We ran LDA on a free-standing 2D crystal of WMoS₄ (space group Pmma) (2 layers) and found that its valence band maximum below the vacuum level is 5.37 eV. We ran HSE06@PBE on a (100)-oriented PbSn₃O₈ surface (space group Cmmm) (10.2 Å film) and found that its valence band maximum below the vacuum level is 8.44 eV. When a free-standing 2D crystal of Al₂SeS (space group R3m) (1 layer) is calculated with PBE+D3(BJ), the valence band maximum below the vacuum level is 6.01 eV. When a (001)-oriented tetragonal gamma-lithium aluminate surface (14.1 Å film) is calculated with PBEsol+D3, the valence band maximum below the vacuum level is 6.40 eV. We ran r2SCAN on Bi substituting for Sn in a sheet of SnSe2 (14.3% Bi) and found that its valence band maximum below the vacuum level is 6.20 eV. We ran PBEsol on the (010) facet of SiO₂ (silica) (space group Pna2₁) (7.1 Å film) and found that its valence band maximum below the vacuum level is 8.00 eV. When SiO2 (amorphous) is measured, the ionisation energy is 9.4 eV. When a (100)-oriented BiYO₂Te surface (space group I4mm) (7.8 Å film) is calculated with r2SCAN+SOC, the valence band maximum below the vacuum level is 4.08 eV. We ran HSE06@PBE on a (112̄0)-oriented InAlSe₃ surface (space group R3c) (10.0 Å film) and found that its valence band maximum below the vacuum level is 6.34 eV. We ran HSE06@PBE on a free-standing 2D crystal of MoSTe (space group Cm) (1 layer) (remark: doubtful) and found that its valence band maximum below the vacuum level is 5.55 eV. We ran r2SCAN on a free-standing 2D crystal of SnO₂ (tin dioxide) and found that its valence band maximum below the vacuum level is 8.73 eV. We ran PBE on the (100) facet of NaZnSb (sodium zinc antimonide) (space group P4/nmm) (8.9 Å film) and found that its valence band maximum below the vacuum level is 3.48 eV. When the (100) facet of ZrO₂ (zirconia) (space group P4₂/nmc) (9.1 Å film) is calculated with LDA, the valence band maximum below the vacuum level is 5.44 eV. We ran PBE+D3(BJ) on a sheet of Sb2SSeTe (space group R3m) (3 layers) (remark: doubtful) and found that its valence band maximum below the vacuum level is 4.75 eV. When a free-standing 2D crystal of TiSSe (space group R3m) (3 layers) is calculated with PBE+D3(BJ) (remark: doubtful), the valence band maximum below the vacuum level is 6.10 eV. We ran PBE on a (100)-oriented GeSiO₄ surface (space group Cmmm) (12.3 Å film) and found that its valence band maximum below the vacuum level is 8.03 eV. When the (010) surface of Ga2Te3 (space group Cc) (19.3 Å film) is calculated with PBEsol+D3, the valence band maximum below the vacuum level is 4.93 eV. We ran HSE06@PBE on a (110)-oriented 3C-silicon carbide surface (space group F4̄3m) (10.8 Å film, hydrogen-capped) and found that its valence band maximum below the vacuum level is 5.67 eV. We ran LDA on the (112̄0) facet of KYF₄ (potassium yttrium tetrafluoride) (space group R3̄m) (4.0 Å film) and found that its valence band maximum below the vacuum level is 8.18 eV. When a free-standing 2D crystal of β-lead(II) oxide (3 layers) is calculated with PBE0@PBE, the valence band maximum below the vacuum level is 5.93 eV. When a (112̄0) thin film of MgZnSe₂ (about 8 Å thick ({110} on the underlying cubic axes), with Te for the outermost Se) is calculated with PW91, the valence band maximum below the vacuum level is 5.73 eV. We ran PBEsol on the (0001) surface of InGaO3 (space group R-3) (9.5 Å film) and found that its valence band maximum below the vacuum level is 6.30 eV. When a free-standing 2D crystal of HfSSe (space group P3m1) (3 layers) is calculated with PBE+D3(BJ), the valence band maximum below the vacuum level is 5.67 eV. We ran RPBE on a (112̄0)-oriented ScAgS₂ surface (space group R3m) (7.4 Å film) and found that its valence band maximum below the vacuum level is 5.54 eV. When a (100)-oriented CdZn₂S₂Se surface (space group I4̄m2) (9.9 Å film) is calculated with HSE06@PBE, the valence band maximum below the vacuum level is 6.47 eV. When a (110)-oriented zircon-type hafnium silicate surface (7.0 Å film) is calculated with r2SCAN+D3(BJ)-ATM, the valence band maximum below the vacuum level is 8.18 eV. When a (11-20) film of LaCuO2 (about 8 Å thick) is calculated with PBEsol+D3(BJ), the valence band maximum below the vacuum level is 3.62 eV. When a (100)-oriented alpha-cristobalite germanium dioxide surface (space group P4₁2₁2) (7.5 Å film) is calculated with PBE0@PBE, the valence band maximum below the vacuum level is 9.34 eV. When the (001) surface of YNbO4 (space group P2/c) (7.9 Å film) is calculated with PBEsol, the valence band maximum below the vacuum level is 7.21 eV. We ran HSE06@PBE on a (110)-oriented cubic aluminum phosphide surface (13.6 Å film) and found that its valence band maximum below the vacuum level is 6.18 eV. When a (112̄0)-oriented Ga₂NP surface (space group P3m1) (5.3 Å film) is calculated with PBEsol, the valence band maximum below the vacuum level is 5.45 eV. We ran HSE06@PBE on the (11-20) surface of InGaP2 (space group P3m1) (8.1 Å film) and found that its valence band maximum below the vacuum level is 5.83 eV. When the (110) surface of β-HgS (space group F-43m) (8.4 Å film) is calculated with PBEsol, the valence band maximum below the vacuum level is 5.54 eV. In experiments on HgS (phase not stated), the ionisation energy is 5.9 eV (photoelectric threshold).